We ran EAM (force field) on the (010) face of orthorhombic Co9Cu (Amm2) (slab thickness = 18.8 Å) and found that its surface energy is 2.3 J/m².
When the (11-20) face of hexagonal CdPb (P-6m2) (slab thickness = 5.1 Å) is calculated with PBE (remark: doubtful: it includes the strain energy of another functional's geometry), the surface energy is 0.3 J/m².
We ran PBEsol on the (100) face of tetragonal hafnium oxide (P42/nmc) (slab thickness = 7.2 Å) (remark: doubtful: it includes the strain energy of another functional's geometry) and found that its surface energy is 1.2 J/m².
We ran PBE on the (001) face of rutile tin dioxide (P42/mnm) (slab thickness = 8.0 Å) (remark: doubtful: it includes the strain energy of another functional's geometry) and found that its surface energy is 1.8 J/m².
When the (010) face of orthorhombic tin monosulfide (Pnma) (slab thickness = 6.0 Å) is calculated with PBE (remark: doubtful: it includes the strain energy of another functional's geometry), the surface energy is 0.4 J/m².
We ran PET-OMAD-S (machine-learned potential) on the (11-20) surface of ScAlN2 (P3m1) (10.0 Å film) and found that its surface energy is 1.5 J/m².
We ran PBEsol on the (110) face of H4NBr phase IV (slab thickness = 14.0 Å) and found that its surface energy is 0.2 J/m².
When the (100) face of monoclinic Si5C3Ge2 (C2) (slab thickness = 7.6 Å) is calculated with r²SCAN (remark: doubtful: it includes the strain energy of another functional's geometry), the surface energy is 1.8 J/m².
When the (001) face of orthorhombic Mg2Cd (Cmcm) (slab thickness = 7.6 Å) is calculated with PBE, the surface energy is 0.6 J/m².
We ran LDA on the (100) surface of Sc2Ni2Sn (P4/mbm) (3.5 Å film) and found that its surface energy is 1.7 J/m².
We ran SevenNet-0 (machine-learned potential) on the (110) face of orthorhombic ScVGe4 (F222) (slab thickness = 6.5 Å) and found that its surface energy is 0.8 J/m².
We ran r²SCAN on the (001) face of monoclinic Al4GeO8 (C2/m) (slab thickness = 22.8 Å) (remark: doubtful: it includes the strain energy of another functional's geometry) and found that its surface energy is 1.7 J/m².
When the (001) face of cubic zirconium nitride (slab thickness = 9.2 Å) is calculated with PBE, the surface energy is 1.4 J/m².
We ran MACE-MPA-0 (machine-learned potential) on the (001) face of monoclinic InAlO3 (C2/m) (slab thickness = 5.9 Å) and found that its surface energy is 1.1 J/m².
We ran PET-OMat-S (machine-learned potential) on the (010) surface of Li3Mg2 (C2/m) (9.6 Å film) and found that its surface energy is 0.5 J/m².
When the (010) face of monoclinic TaVO5 (P21/m) (slab thickness = 3.7 Å) is calculated with PET-OMAD-S (machine-learned potential), the surface energy is 0.5 J/m².
When the (110) surface of LiLu2Pt (Fm-3m) (7.2 Å film) is calculated with r²SCAN, the surface energy is 1.2 J/m².
When the (11-20) face of alpha-germanium telluride (R3m) (slab thickness = 8.4 Å) is calculated with LDA, the surface energy is 0.4 J/m².
When the (11-20) face of rhombohedral Zn2AsBr (R3m) (slab thickness = 6.1 Å) is calculated with PET-OMAD-S (machine-learned potential), the surface energy is 0.3 J/m².
We ran PBE+U on the (010) face of monoclinic ordered Zr0.5Ti0.5O2 (P21/m) (slab thickness = 5.8 Å) (remark: doubtful: it includes the strain energy of another functional's geometry) and found that its surface energy is 0.4 J/m².
We ran MEAM (force field) on the (110) face of rock-salt aluminum nitride (slab thickness = 5.7 Å) and found that its surface energy is 2.7 J/m².
We ran PBEsol+D3(BJ) on the (100) face of orthorhombic Ga2AlSb3 (Imm2) (slab thickness = 6.5 Å) (remark: doubtful: it includes the strain energy of another functional's geometry) and found that its surface energy is 0.9 J/m².
We ran PBEsol on the (110) face of zinc-blende ZnS (slab thickness = 11.4 Å) and found that its surface energy is 0.5 J/m².
When the (11-20) face of trigonal ordered Ga0.25Al0.75N (P3m1) (slab thickness = 6.3 Å) is calculated with PBEsol, the surface energy is 2.3 J/m².
When the (110) face of cubic cesium hexafluoroaluminate (slab thickness = 9.8 Å) is calculated with LDA (remark: doubtful: it includes the strain energy of another functional's geometry), the surface energy is 0.4 J/m².
When the (010) surface of BaAg2SnSe4 (I222) (11.1 Å film) is calculated with PBEsol, the surface energy is 0.2 J/m².
We ran PBE+D3(BJ) on the (110) face of orthorhombic SnSSe (Imma) (slab thickness = 10.6 Å) (remark: doubtful: it includes the strain energy of another functional's geometry) and found that its surface energy is 0.5 J/m².
When the (11-20) face of trigonal calcium digermanide (P-3m1) (slab thickness = 18.3 Å) is calculated with LAK (remark: doubtful: it includes the strain energy of another functional's geometry), the surface energy is 0.7 J/m².
When the (110) face of NaCl-type sodium bromide (slab thickness = 10.5 Å) is calculated with PET-MAD-S 1.6+D3(BJ) (machine-learned potential), the surface energy is 0.4 J/m². In experiments on NaBr (Fm-3m), the surface energy is 0.178 J/m² ((001) face, extrapolated to 0 K, cleavage or contact angle).
We ran PET-OMAD-S (machine-learned potential) on the (100) face of orthorhombic ordered PbS0.5Se0.5 (Pmn21) (slab thickness = 8.6 Å) (remark: doubtful) and found that its surface energy is 0.3 J/m².
We ran PBEsol on the (110) surface of MoB (I41/amd) (6.6 Å film) and found that its surface energy is 3.0 J/m².
We ran PET-OMat-S (machine-learned potential) on the (110) face of orthorhombic Au2PbP2 (Cmcm) (slab thickness = 12.7 Å) and found that its surface energy is 0.3 J/m².